Compound, Space group, Theory, Result
rhombohedral CaS₂C₂O₆F₆, R3̄, HSE06+D3, theoretical E_g^dir 8.524 eV
LiCdInTeSe2, P1, HSE06, incompressibility 33 GPa